| Formula | System | Method | Remark | Ga 2p3/2 BE (vs. E_vac of the adsorbate-free surface, one-point calibration to experiment) [eV] |
|---|---|---|---|---|
| bare a-InGaZnO4 surface | surface Ga atom (bonded to 3 O, and to N of the adsorbate; 1.8 Å below the adsorbate-free surface's top heavy atom) beside reacted Ta(NMe2)5 (split into C8H24N4Ta (on Ga and O) and C2H6N (on Ga)), coverage = 0.86/nm2 | HSE06 ΔSCF on r²SCAN+rVV10 geometries | its lab check passed, but had no case like this; one small patch, and a learned potential made the glass; its calibration, in a metal, may not carry over; other products may be lower | 1122.83 |